amorphous In-Ga-Zn-O (In:Ga:Zn = 3:2:1), O atom (neighbours In at 2.01 Å (which has 5 O), In at 2.11 Å (5 O), In at 2.19 Å (5 O); 2.63 Å from the defect) at an O vacancy (charge +2; the missing O was bonded to 3 In and 1 Ga; nearest metals In at 2.3 Å, In at 2.4 Å, Ga at 2.4 Å, In at 2.5 Å and Ga at 3.7 Å) by LAK on r²SCAN geometries (remark: such values missed their lab check; a learned potential made the glass) → ¹⁷O quadrupolar coupling constant C_Q -3.86 MHz, EFG tensor asymmetry 0.80
amorphous In-Ga-Zn-O (In:Ga:Zn = 1:4:1), O atom (neighbours Ga at 1.82 Å (which has 3 O), Ga at 1.86 Å (5 O), Zn at 2.02 Å (5 O); 2.86 Å from the defect) at interstitial H (charge -1; as H on metal; nearest metals Ga at 1.6 Å, Zn at 1.8 Å, Ga at 2.8 Å, Ga at 2.9 Å and In at 3.1 Å) by LAK on r²SCAN geometries (remark: such values missed their lab check; a learned potential made the glass; usually not the lowest form at this charge; includes a lasting rearrangement of the glass; the sign means little, as η is near 1) → ¹⁷O quadrupolar coupling constant C_Q 4.87 MHz, EFG tensor asymmetry 0.94